Computed values

Formula  Space group  Case  Method  Remark  top zone-centre optical mode [cm-1]
Bi2CaLi2Na2  R-3m  -  PBEsol  without LO-TO splitting  337
HfIn4TiZr4  P4/m  -  PBEsol  without LO-TO splitting  240
Au3O4P  I-42m  -  SevenNet-0 (machine-learned potential)  without LO-TO splitting  877
CaCoF6  R-3m  -  PET-OMat-S (machine-learned potential)  without LO-TO splitting  596
MnNa2S2  Ibam  -  PET-OMat-S (machine-learned potential)  not the ground state; without LO-TO splitting  319
CdMgSe6Zn4  P3m1  -  r2SCAN  without LO-TO splitting  325
Ga2GeO7Sn  Cm  -  MACE-MPA-0 (machine-learned potential)  without LO-TO splitting  826
Ti3GeO  Pm-3m  -  PBEsol  without LO-TO splitting  620
Fe6In2SbSn  P-6m2  -  SevenNet-0 (machine-learned potential)  without LO-TO splitting  242
CuCo2Ni  I-4m2  -  EAM (force field)  without LO-TO splitting  310
Sc3Fe2Mn6Ni  R-3m  -  PET-OMat-S (machine-learned potential)  without LO-TO splitting  317
AlO6ScTi2  R3  -  SevenNet-l3i5 (machine-learned potential)  without LO-TO splitting  595
Al8Co4IrNi2Pt  Fmm2  -  MACE-MPA-0 (machine-learned potential)  without LO-TO splitting  371
At2HLa  R3m  -  rev-vdW-DF2  without LO-TO splitting  852
Sc3Y4  I4/mmm  -  PET-OMat-S (machine-learned potential)  without LO-TO splitting  179
CO2Sn6  P-31m  -  PBEsol  without LO-TO splitting  222
CuMoTi6  Pmmm  -  EAM (force field)  doubtful: it relaxed to a cell whose proportions differ from the given one's by over 8%; without LO-TO splitting  298
Ir2MgSn2  P4/nmm  -  SevenNet-l3i5 (machine-learned potential)  without LO-TO splitting  248
hcp Au  P63/mmc  -  LDA  without LO-TO splitting  153
AsS3Sc3  Cm  -  PBEsol  without LO-TO splitting  400
Al2NbNi2Pt3  P3m1  -  PET-OMat-S (machine-learned potential)  without LO-TO splitting  343
BiCuS  P1  -  PET-OMat-S (machine-learned potential)  without LO-TO splitting  301
Sb2Se2SnTe2  I-4m2  -  PET-OMat-S (machine-learned potential)  without LO-TO splitting  145
Au2Rh7  P-31m  -  SevenNet-l3i5 (machine-learned potential)  without LO-TO splitting  200
LiPo2Y  R-3m  -  PET-MAD-S 1.6 (machine-learned potential)  without LO-TO splitting  186
In5Ga3Te8  P3m1  -  PET-OMAD-S+D3(BJ) (machine-learned potential)  without LO-TO splitting  277
Al2BaO6Ti  P4/mmm  -  SevenNet-0 (machine-learned potential)  without LO-TO splitting  937
Mg2Zn2STe3  R3m  -  PET-OMAD-S (machine-learned potential)  without LO-TO splitting  361
Ag3AuS2  R32  -  r2SCAN  without LO-TO splitting  343
HgKSe  C2/m  same cell size and shape as KHgS  PBEsol  without LO-TO splitting  177
GaIn2MgSn2  Ibam  -  PET-OMat-S (machine-learned potential)  without LO-TO splitting  214
Bi2LuY  P4/mmm  same cell size and shape as YUBi2  LDA  without LO-TO splitting  157